Crystal & Space group & Case & Method & Remark & Result \\
\hline
CoPt3 & Pm-3m & - & r²SCAN & - & heat of formation -0.13 eV atom⁻¹ \\
Y3Ru(PO4)4 & #1 & - & r²SCAN & - & density 4.61 g/cm3; E_hull (compound itself excluded from the hull) 102 meV atom⁻¹; E_coh per atom 6.03 eV atom⁻¹ \\
Bi2MgTe4 & #166 & - & r²SCAN & - & net magnetic moment μ 0.00 μ_B/atom \\
Sr17ScCu18P18 & #164 & - & r²SCAN & - & heat of formation -0.94 eV atom⁻¹ \\
CaYCuSe3 & #63 & - & r²SCAN & - & cell volume per atom 23.3 Å³/atom \\
Fe3Pd4 & I4/mmm & - & r²SCAN & - & density 10.05 g/cm3; E_hull (compound itself excluded from the hull) 10 meV atom⁻¹; E_coh per atom 4.47 eV atom⁻¹; electronic density of states at the Fermi level N(EF) 0.62 per eV per atom \\
LiY12Co6 & #204 & - & r²SCAN & the magnetic order is undecided & largest local moment 0.90 μ_B; magnetisation μ0M 0.00 T; absolute DOS spin polarization at EF 23 %; min(E_non-FM) − EFM 4 meV per magnetic atom \\
TmSb & Fm-3m & (100) surface & RPA, on RPBE's structures & - & RPA adsorption energy of OH -0.39 eV \\
La2SnO5 & #62 & (013) face & r²SCAN & - & IP 5.39 eV \\
Y2AsS & R-3m & (10-14) surface & r2SCAN+rVV10 & - & surface energy γ 0.89 J/m^2 \\
BaBi2O6 & #162 & (0001) face & r²SCAN & perhaps lowered by a distortion & surface energy γ 1.48 J/m^2 \\
Ni2PdTe4 & #227 & - & r²SCAN & - & modulus of rigidity 24 GPa; modulus of elasticity 65 GPa \\
ZnIn2GeN4 & #121 & - & r²SCAN & - & modulus of rigidity 72 GPa; modulus of elasticity 188 GPa \\
K16TiSi7Se8S16 & #8 & - & r2SCAN+rVV10 & - & heat of formation -1.29 eV atom⁻¹ \\
V3Mo2O12 & #60 & (100) face & r²SCAN & - & non-dissociative H2 adsorption energy with the r2SCAN functional -0.07 eV \\
ZrMoMn & #74 & (001) face & r²SCAN & - & workfunction 3.80 eV \\